Compound	Symmetry	System	Method	Result
NaScTe<sub>2</sub>	R-3m, No. 166	on the lattice of NaLuTe2	DFT (r2SCAN)	G<sub>Hill</sub> 19.02 GPa; isotropic Young's modulus in the Voigt–Reuss–Hill (VRH) scheme 46.29 GPa; second-order elastic constant C<sub>11</sub> 62.69 GPa; second-order elastic constant C<sub>12</sub> 14.19 GPa; second-order elastic constant C<sub>13</sub> 13.22 GPa
W<sub>2</sub>NbGe<sub>2</sub>	P4/mbm, No. 127	-	SevenNet-l3i5 (machine-learned potential)	G<sub>Hill</sub> 69.75 GPa; isotropic Young's modulus in the Voigt–Reuss–Hill (VRH) scheme 188.5 GPa; second-order elastic constant C<sub>11</sub> 310.4 GPa; second-order elastic constant C<sub>12</sub> 159.5 GPa; second-order elastic constant C<sub>13</sub> 168.7 GPa; second-order elastic constant C<sub>33</sub> 288.3 GPa
Ca<sub>2</sub>LaYMg<sub>4</sub>Si<sub>4</sub>	C2/m, No. 12	-	MACE-MPA-0 (machine-learned potential)	G<sub>Hill</sub> 36.71 GPa; isotropic Young's modulus in the Voigt–Reuss–Hill (VRH) scheme 88.27 GPa; Poisson's ratio ν<sub>H</sub> in the Hill approximation 0.202; polycrystalline P-wave velocity 5.586 km/s; transverse elastic wave velocity in the polycrystal 3.412 km/s; elastic Debye temperature θ<sub>D</sub> 396.1 K
Co2AgAl3	P3m1	-	SevenNet-0 (machine-learned potential)	G<sub>Hill</sub> 35.66 GPa; isotropic Young's modulus in the Voigt–Reuss–Hill (VRH) scheme 97.70 GPa; second-order elastic constant C<sub>11</sub> 190.8 GPa; second-order elastic constant C<sub>12</sub> 114.0 GPa; second-order elastic constant C<sub>13</sub> 85.06 GPa; second-order elastic constant C<sub>33</sub> 180.3 GPa
Y<sub>3</sub>Pt<sub>2</sub>In<sub>3</sub>	P-62m, No. 189	-	SevenNet-0 (machine-learned potential)	G<sub>Hill</sub> 19.40 GPa; isotropic Young's modulus in the Voigt–Reuss–Hill (VRH) scheme 53.68 GPa; second-order elastic constant C<sub>11</sub> 107.5 GPa; second-order elastic constant C<sub>12</sub> 75.33 GPa; second-order elastic constant C<sub>13</sub> 61.25 GPa; second-order elastic constant C<sub>33</sub> 89.80 GPa
NaBaSnNbO<sub>6</sub>	F-43m, No. 216	-	MACE-MPA-0 (machine-learned potential)	G<sub>Hill</sub> 85.86 GPa; isotropic Young's modulus in the Voigt–Reuss–Hill (VRH) scheme 215.4 GPa; second-order elastic constant C<sub>11</sub> 279.0 GPa; second-order elastic constant C<sub>12</sub> 79.67 GPa; second-order elastic constant C<sub>44</sub> 77.72 GPa; Poisson's ratio ν<sub>H</sub> in the Hill approximation 0.254
Mn<sub>4</sub>ZrFe<sub>5</sub>	P4/mmm, No. 123	at 6 GPa	PET-OMat-S (machine-learned potential)	G<sub>Hill</sub> 69.12 GPa; isotropic Young's modulus in the Voigt–Reuss–Hill (VRH) scheme 186.8 GPa; second-order elastic constant C<sub>11</sub> 258.4 GPa; second-order elastic constant C<sub>12</sub> 169.7 GPa; second-order elastic constant C<sub>13</sub> 185.9 GPa; second-order elastic constant C<sub>33</sub> 290.2 GPa
CdAlAsTe	R3m	on the lattice of CdAlSbTe	DFT-PBEsol	G<sub>Hill</sub> 21.46 GPa; isotropic Young's modulus in the Voigt–Reuss–Hill (VRH) scheme 51.69 GPa; second-order elastic constant C<sub>11</sub> 56.04 GPa; second-order elastic constant C<sub>12</sub> 12.95 GPa; second-order elastic constant C<sub>13</sub> 12.99 GPa; second-order elastic constant C<sub>33</sub> 74.42 GPa
MgHg4S3Te2	R3m	-	PET-OMat-S (machine-learned potential)	G<sub>Hill</sub> 12.53 GPa; isotropic Young's modulus in the Voigt–Reuss–Hill (VRH) scheme 34.07 GPa; second-order elastic constant C<sub>11</sub> 57.35 GPa; second-order elastic constant C<sub>12</sub> 32.09 GPa; second-order elastic constant C<sub>13</sub> 28.52 GPa; second-order elastic constant C<sub>33</sub> 70.73 GPa
In<sub>4</sub>GaSb<sub>4</sub>As	I-4m2, No. 119	-	DFT (r2SCAN)	G<sub>Hill</sub> 24.90 GPa; isotropic Young's modulus in the Voigt–Reuss–Hill (VRH) scheme 63.77 GPa; second-order elastic constant C<sub>11</sub> 85.33 GPa; second-order elastic constant C<sub>12</sub> 21.07 GPa; second-order elastic constant C<sub>13</sub> 37.79 GPa; second-order elastic constant C<sub>33</sub> 72.40 GPa
Cd<sub>5</sub>ZnS<sub>4</sub>Te<sub>2</sub>	P3m1, No. 156	-	PET-MAD-S 1.6+D3(BJ) (machine-learned potential)	G<sub>Hill</sub> 15.01 GPa; isotropic Young's modulus in the Voigt–Reuss–Hill (VRH) scheme 41.22 GPa; second-order elastic constant C<sub>11</sub> 73.23 GPa; second-order elastic constant C<sub>12</sub> 44.31 GPa; second-order elastic constant C<sub>13</sub> 40.56 GPa; second-order elastic constant C<sub>33</sub> 91.74 GPa
Fe2Pt3Pd2	C2/m	-	EAM (force field)	G<sub>Hill</sub> 61.67 GPa; isotropic Young's modulus in the Voigt–Reuss–Hill (VRH) scheme 170.4 GPa; Poisson's ratio ν<sub>H</sub> in the Hill approximation 0.381; polycrystalline P-wave velocity 4.512 km/s; transverse elastic wave velocity in the polycrystal 1.976 km/s; elastic Debye temperature θ<sub>D</sub> 277.9 K
In<sub>2</sub>Al<sub>2</sub>SbAs<sub>3</sub>	P3m1, No. 156	-	MACE-MPA-0 (machine-learned potential)	G<sub>Hill</sub> 24.84 GPa; isotropic Young's modulus in the Voigt–Reuss–Hill (VRH) scheme 64.72 GPa; second-order elastic constant C<sub>11</sub> 87.54 GPa; second-order elastic constant C<sub>12</sub> 42.47 GPa; second-order elastic constant C<sub>13</sub> 30.90 GPa; second-order elastic constant C<sub>33</sub> 109.0 GPa
RbMg<sub>4</sub>P<sub>3</sub>	R-3m, No. 166	-	MACE-MPA-0 (machine-learned potential)	G<sub>Hill</sub> 23.69 GPa; isotropic Young's modulus in the Voigt–Reuss–Hill (VRH) scheme 60.49 GPa; second-order elastic constant C<sub>11</sub> 91.25 GPa; second-order elastic constant C<sub>12</sub> 42.35 GPa; second-order elastic constant C<sub>13</sub> 20.41 GPa; second-order elastic constant C<sub>33</sub> 68.18 GPa
TaCuTe2	P21/m	-	PET-OMat-S (machine-learned potential)	G<sub>Hill</sub> 42.67 GPa; isotropic Young's modulus in the Voigt–Reuss–Hill (VRH) scheme 106.4 GPa; Poisson's ratio ν<sub>H</sub> in the Hill approximation 0.247; polycrystalline P-wave velocity 3.715 km/s; transverse elastic wave velocity in the polycrystal 2.154 km/s; elastic Debye temperature θ<sub>D</sub> 251.9 K
MgSc<sub>2</sub>Co	P4/mmm, No. 123	-	PET-OMat-S (machine-learned potential)	G<sub>Hill</sub> 34.50 GPa; isotropic Young's modulus in the Voigt–Reuss–Hill (VRH) scheme 87.31 GPa; second-order elastic constant C<sub>11</sub> 132.9 GPa; second-order elastic constant C<sub>12</sub> 33.90 GPa; second-order elastic constant C<sub>13</sub> 44.05 GPa; second-order elastic constant C<sub>33</sub> 69.58 GPa